Simulation summary

r²SCAN predicts that Al₂Ni₂Ca (space group P4/nmm) has a states at the Fermi level per eV per atom of its element (Ca 3d) of 0.36, a states at the Fermi level per eV per atom of its element (Ni 3d) of 0.55 and a states at the Fermi level per eV per atom of its element (Al 3p) of 0.47.
r²SCAN predicts that MnP-type ZrTe has a states at the Fermi level per eV per atom of its element (Zr 4d) of 0.65, a states at the Fermi level per eV per atom of its element (Te 5s) of 0.008 and a states at the Fermi level per eV per atom of its element (Te 5p) of 0.049.
r²SCAN gives CuCaSr₃ (space group P2₁/m) a states at the Fermi level per eV per atom of its element (Sr 4d) of 0.66, a states at the Fermi level per eV per atom of its element (Ca 3d) of 0.59 and a states at the Fermi level per eV per atom of its element (Cu 3d) of 0.045.
r²SCAN predicts that RuEuB₄ (space group Pbam) has a states at the Fermi level per eV per atom of its element (Eu 5d) of 0.11, a states at the Fermi level per eV per atom of its element (Eu 4f) of 1.51, a states at the Fermi level per eV per atom of its element (Ru 4d) of 0.54 and a states at the Fermi level per eV per atom of its element (B 2p) of 0.091.